Calculated properties

Task: estimate the Ziman's formula (on r2SCAN's electron-phonon coupling, with PBEsol's spin-orbit correction) result for Hf4 N5 in I4/m, #87.
Answer: relative temperature coefficient of the electron-phonon resistivity, d(ln ρ)/dT, at 300 K 0.408 % per K

Q: What does Ziman's formula (on r2SCAN's electron-phonon coupling, with PBEsol's spin-orbit correction) give for Bi1 K1 Tl1 in C2/m, #12?
A: The relative temperature coefficient of the electron-phonon resistivity, d(ln ρ)/dT, at 300 K is 0.337 % per K.

Q: What does Ziman's formula (on r2SCAN's electron-phonon coupling, with PBEsol's spin-orbit correction) give for Sb3 Si1 Zr5 in P6₃/mcm, #193?
A: The relative temperature coefficient of the electron-phonon resistivity, d(ln ρ)/dT, at 300 K is 0.367 % per K.

Task: estimate the Ziman's formula (on r2SCAN's electron-phonon coupling, with PBEsol's spin-orbit correction) result for ordered TaGa₁.₅Al₁.₅ in P4̄m2, #115.
Answer: relative temperature coefficient of the electron-phonon resistivity, d(ln ρ)/dT, at 300 K 0.383 % per K

Q: What does Ziman's formula (on r2SCAN's electron-phonon coupling, with PBEsol's spin-orbit correction) give for Au3 Ca2 Y1 in Cmcm, #63 (spin-orbit: if heavy)?
A: The relative temperature coefficient of the electron-phonon resistivity, d(ln ρ)/dT, at 300 K is 0.346 % per K.

Task: estimate the Ziman's formula (on r2SCAN's electron-phonon coupling, with PBEsol's spin-orbit correction) result for N5 Sc4 Ta1 in Immm, #71.
Answer: relative temperature coefficient of the electron-phonon resistivity, d(ln ρ)/dT, at 300 K 0.392 % per K

Task: estimate the Ziman's formula (on r2SCAN's electron-phonon coupling, with PBEsol's spin-orbit correction) result for C1 Sb3 Zr5 in P6₃/mcm, #193.
Answer: relative temperature coefficient of the electron-phonon resistivity, d(ln ρ)/dT, at 300 K 0.377 % per K

Task: estimate the Ziman's formula (on r2SCAN's electron-phonon coupling, with PBEsol's spin-orbit correction) result for orthorhombic Ni₃Sb.
Answer: relative temperature coefficient of the electron-phonon resistivity, d(ln ρ)/dT, at 300 K 0.361 % per K

Task: estimate the Ziman's formula (on r2SCAN's electron-phonon coupling, with PBEsol's spin-orbit correction) result for Ir1 Ti1 Zr1 in Imma, #74.
Answer: relative temperature coefficient of the electron-phonon resistivity, d(ln ρ)/dT, at 300 K 0.371 % per K

Task: estimate the Ziman's formula (on r2SCAN's electron-phonon coupling, with PBEsol's spin-orbit correction) result for Hf2Zr2N3 in C2/m.
Answer: relative temperature coefficient of the electron-phonon resistivity, d(ln ρ)/dT, at 300 K 0.422 % per K

Task: estimate the Ziman's formula (on r2SCAN's electron-phonon coupling, with PBEsol's spin-orbit correction) result for HfZr2N in Cmc21.
Answer: relative temperature coefficient of the electron-phonon resistivity, d(ln ρ)/dT, at 300 K 0.386 % per K

Task: estimate the Ziman's formula (on r2SCAN's electron-phonon coupling, with PBEsol's spin-orbit correction) result for NaCl-type HfC (spin-orbit: if heavy).
Answer: relative temperature coefficient of the electron-phonon resistivity, d(ln ρ)/dT, at 300 K 0.508 % per K

Q: What does Ziman's formula (on r2SCAN's electron-phonon coupling, with PBEsol's spin-orbit correction) give for Ir1 O1 Sc3 in Cmcm, #63?
A: The relative temperature coefficient of the electron-phonon resistivity, d(ln ρ)/dT, at 300 K is 0.377 % per K.

Q: What does Ziman's formula (on r2SCAN's electron-phonon coupling, with PBEsol's spin-orbit correction) give for Zr2SnC MAX phase in P63/mmc?
A: The relative temperature coefficient of the electron-phonon resistivity, d(ln ρ)/dT, at 300 K is 0.384 % per K.

Q: What does Ziman's formula (on r2SCAN's electron-phonon coupling, with PBEsol's spin-orbit correction) give for Hf3 Pd4 Si4 in Immm, #71?
A: The relative temperature coefficient of the electron-phonon resistivity, d(ln ρ)/dT, at 300 K is 0.369 % per K.

Q: What does Ziman's formula (on r2SCAN's electron-phonon coupling, with PBEsol's spin-orbit correction) give for N8 Ta1 Ti7 in Fm3̄m, #225?
A: The relative temperature coefficient of the electron-phonon resistivity, d(ln ρ)/dT, at 300 K is 0.412 % per K.

Task: estimate the Ziman's formula (on r2SCAN's electron-phonon coupling, with PBEsol's spin-orbit correction) result for Hf3 O1 in R3̄c, #167.
Answer: relative temperature coefficient of the electron-phonon resistivity, d(ln ρ)/dT, at 300 K 0.365 % per K

Task: estimate the Ziman's formula (on r2SCAN's electron-phonon coupling, with PBEsol's spin-orbit correction) result for B2 IrAl in Pm3̄m, #221.
Answer: relative temperature coefficient of the electron-phonon resistivity, d(ln ρ)/dT, at 300 K 0.381 % per K

Q: What does Ziman's formula (on r2SCAN's electron-phonon coupling, with PBEsol's spin-orbit correction) give for HfTiW4 in F-43m?
A: The relative temperature coefficient of the electron-phonon resistivity, d(ln ρ)/dT, at 300 K is 0.366 % per K.

Task: estimate the Ziman's formula (on r2SCAN's electron-phonon coupling, with PBEsol's spin-orbit correction) result for Al1 Hf2 Si1 in Amm2, #38.
Answer: relative temperature coefficient of the electron-phonon resistivity, d(ln ρ)/dT, at 300 K 0.373 % per K

Task: estimate the Ziman's formula (on r2SCAN's electron-phonon coupling, with PBEsol's spin-orbit correction) result for Ca2 Hg1 P3 Pt7 in I4̄m2, #119.
Answer: relative temperature coefficient of the electron-phonon resistivity, d(ln ρ)/dT, at 300 K 0.362 % per K

Q: What does Ziman's formula (on r2SCAN's electron-phonon coupling, with PBEsol's spin-orbit correction) give for Os1 Pt2 Sc8 in C2/m, #12?
A: The relative temperature coefficient of the electron-phonon resistivity, d(ln ρ)/dT, at 300 K is 0.358 % per K.

Q: What does Ziman's formula (on r2SCAN's electron-phonon coupling, with PBEsol's spin-orbit correction) give for C2 Hf2 Zr1 in R3̄m, #166?
A: The relative temperature coefficient of the electron-phonon resistivity, d(ln ρ)/dT, at 300 K is 0.410 % per K.

Task: estimate the Ziman's formula (on r2SCAN's electron-phonon coupling, with PBEsol's spin-orbit correction) result for C1 Hf1 Zr2 in R3̄m, #166.
Answer: relative temperature coefficient of the electron-phonon resistivity, d(ln ρ)/dT, at 300 K 0.363 % per K

Task: estimate the Ziman's formula (on r2SCAN's electron-phonon coupling, with PBEsol's spin-orbit correction) result for Al2 Si4 W3 in C2, #5.
Answer: relative temperature coefficient of the electron-phonon resistivity, d(ln ρ)/dT, at 300 K 0.393 % per K

Task: estimate the Ziman's formula (on r2SCAN's electron-phonon coupling, with PBEsol's spin-orbit correction) result for TiTa2AlC2 in P63/mmc.
Answer: relative temperature coefficient of the electron-phonon resistivity, d(ln ρ)/dT, at 300 K 0.454 % per K

Task: estimate the Ziman's formula (on r2SCAN's electron-phonon coupling, with PBEsol's spin-orbit correction) result for Hg2 N1 O1 Ti4 in P3̄m1, #164.
Answer: relative temperature coefficient of the electron-phonon resistivity, d(ln ρ)/dT, at 300 K 0.398 % per K

Task: estimate the Ziman's formula (on r2SCAN's electron-phonon coupling, with PBEsol's spin-orbit correction) result for C2 Hf1 Zr2 in C2/m, #12 (spin-orbit: if heavy).
Answer: relative temperature coefficient of the electron-phonon resistivity, d(ln ρ)/dT, at 300 K 0.451 % per K

Task: estimate the Ziman's formula (on r2SCAN's electron-phonon coupling, with PBEsol's spin-orbit correction) result for Nb1 Re2 Ti1 in Fm3̄m, #225.
Answer: relative temperature coefficient of the electron-phonon resistivity, d(ln ρ)/dT, at 300 K 0.380 % per K

Task: estimate the Ziman's formula (on r2SCAN's electron-phonon coupling, with PBEsol's spin-orbit correction) result for N1 Th4 in Pm3̄m, #221.
Answer: relative temperature coefficient of the electron-phonon resistivity, d(ln ρ)/dT, at 300 K 0.351 % per K

Task: estimate the Ziman's formula (on r2SCAN's electron-phonon coupling, with PBEsol's spin-orbit correction) result for Zr2TaC in R-3m.
Answer: relative temperature coefficient of the electron-phonon resistivity, d(ln ρ)/dT, at 300 K 0.355 % per K

Task: estimate the Ziman's formula (on r2SCAN's electron-phonon coupling, with PBEsol's spin-orbit correction) result for B1 Sc3 Sn1 in Pm3̄m, #221.
Answer: relative temperature coefficient of the electron-phonon resistivity, d(ln ρ)/dT, at 300 K 0.422 % per K